Computed values

Crystal, Space group, Case, experimental value, Theory, Remark, Result
tetragonal BiTi2 (100), I4/mmm, thickness t = 6.1 Å, -, HISS, -, mean density of states in a window of roughly ±0.2 eV centred on EF 0.668 states/eV per atom
monoclinic ordered AlTa0.5Nb0.5O4, Cm, "neutral vacant Al site (site 1 of 2), 36-atom cell, chemical potentials of the pure elements", -, r2SCAN+rVV10, doubtful: it includes the strain energy of another functional's geometry, formation energy 13.83 eV
VMo2TaS8, Pmm2, -, -, PBEsol+DMFT, -, largest persistent d-electron local moment in the paramagnet 0.284 μ_B; maximum short-time (τ = 0) d-shell moment 1.799 μ_B
rhombohedral InIrMg2O6, R3, "Ni substituting for Ir, 1 out of 4", -, optB88-vdW, not the ground state, net magnetic moment of the simulation cell (spin only) 7 μ_B; maximum local spin moment 1.185 μ_B
CsRbV2N4, F-43m, -, -, LDA, -, V/N 16.9 Å^3/atom
CaSn2Te3, Immm, "(001) surface, 13.4 Å film", -, PET-OMat-S (machine-learned potential), -, γ_surf 0.30 J m⁻²
hexagonal AcAt3 (0001), P63/m, thickness t = 12.3 Å, -, r²SCAN, -, ionization energy 5.82 eV
Zn2Pd2Zr, -, "slab model of the (100) surface, about 11 Å thick, orientation given in the ordered crystal's axes, with gold in place of the outermost palladium", -, r²SCAN, -, vacuum work function 4.60 eV
tetragonal Au5Y4La, P4/mmm, -, -, PBEsol, -, minimum optical phonon frequency ω_min at the Γ point (imaginary modes negative) 28.77 cm-1
tetragonal Mo4VTa5 (101), P4/mmm, thickness t = 9.4 Å, -, r²SCAN, -, vacuum work function 3.81 eV
Sr2Rh3PdGe4, P-4m2, -, -, rev-vdW-DF2, -, mean density of states in a window of roughly ±0.4 eV centred on EF 0.636 states/eV per atom
Ni2Mo, -, "slab model of the (001) surface, ~8 Å slab cut parallel to {0001} of the hexagonal parent structure, with Pd occupying the outermost Ni sites", -, r²SCAN, "doubtful: the average over energy may be far from the value at the Fermi level itself, and can even change the other way", mean density of states in a window of roughly ±0.2 eV centred on EF 0.844 states/eV per atom
Sc2GaAl3N6, P3m1, "neutral N vacancy (site 3 of 6), 48-atom cell, from the pure elements", -, PBEsol, -, formation energy 2.98 eV
rhombohedral AlCo2Fe2 (0001), R-3m, thickness t = 12.4 Å, -, TASK, -, vacuum work function 3.77 eV
orthorhombic ScGe2 (001), Cmcm, thickness t = 7.6 Å, -, r2SCAN+SOC, -, mean density of states in a window of roughly ±0.2 eV centred on EF 0.498 states/eV per atom
RuNi8, I4/mmm, "(101) surface, 12.7 Å film", -, HSEsol, -, maximum local spin moment 1.790 μ_B
orthorhombic GaBiO3, Pnma, "neutral vacant Ga site, 40-atom cell, chemical potentials of the pure elements", -, PET-MAD-S 1.6 (machine-learned potential), -, formation energy 6.30 eV
rhombohedral Al4NP3 (11-20), R3m, thickness t = 9.2 Å, -, optB88-vdW, -, ionization energy 5.65 eV
tetragonal In3O4, I41/amd, "Si substituting for In (4-fold site), 1 out of 12", -, r²SCAN, -, mean density of states in a window of roughly ±0.4 eV centred on EF 0.125 states/eV per atom
CsRbCd2Sb2, P4mm, -, -, PBEsol+D3(BJ), -, mean density of states in a window of roughly ±0.4 eV centred on EF 0.135 states/eV per atom
tetragonal Sn6InNi4, I-42m, -, -, PBEsol, -, ΔEf -0.16 eV/atom
monoclinic VHfS2Se2, C2/m, -, -, rVV10, -, magnetic moment per atom 0.17 Bohr magnetons per atom
rhombohedral PdCo (0001), R-3m, thickness t = 8.4 Å, "bulk Pd0.5Co0.5 (alloy): band gap = 0 eV (metallic, no gap)", HSE12s, -, computed E_gap 0.00 eV
Ba2TiSnO6, Fm-3m, "neutral Ba vacancy, 30-atom cell", -, PBEsol, "doubtful: the moment doesn't fit the electron count, so bands are partly filled on this k-mesh", net magnetic moment of the simulation cell (spin only) 0.949 μ_B; maximum local spin moment 0.071 μ_B
Cs2AgF5, P4/mmm, -, -, r2SCAN+rVV10, "doubtful: the cells may be in different spin or electronic states, so their differences needn't come from the stated change", computed largest spacing between adjacent energy levels near the Fermi level 3.952 eV; computed E_LUMO − E_HOMO 0.000 eV
monoclinic RhCuLi2O4, P2/m, "Au substituting for Cu, 1 out of 4", -, r2SCAN-L, doubtful: it includes the strain energy of another functional's geometry, ΔE_sub 1.70 eV
monoclinic AuZr2C, P21/m, "neutral vacant Au site, 32-atom host supercell", -, HSE06, -, mean density of states in a window of roughly ±0.4 eV centred on EF 0.428 states/eV per atom
rhombohedral ordered In0.2Al0.8P0.8As0.2 (11-20), R3m, thickness t = 4.0 Å, -, LAK, doubtful: it includes the strain energy of another functional's geometry, γ_surf 0.73 J m⁻²
orthorhombic Ta2ZnO6 (100), Imm2, thickness t = 8.4 Å, -, HSE06, -, ionization energy 7.86 eV
tetragonal AlIr2ZrCa, I-4m2, -, -, MACE-MPA-0 (machine-learned potential), -, ΔEf -0.74 eV/atom
tetragonal Ga2WHf2 (100), P4/mbm, thickness t = 13.8 Å, -, r²SCAN, -, γ_surf 2.61 J m⁻²
HgTl2SnI4, C2/m, "neutral He interstitial, 24-atom cell", -, r²SCAN, -, computed largest spacing between adjacent energy levels near the Fermi level 1.796 eV; computed E_LUMO − E_HOMO 1.796 eV